Crystal  Space group  Functional  one-dimensional root-mean-square displacement of antimony at 298 K from dispersion-corrected r2SCAN [angstrom]
AgCu2SbTe4  I-42m  r2SCAN+rVV10, harmonic  0.1198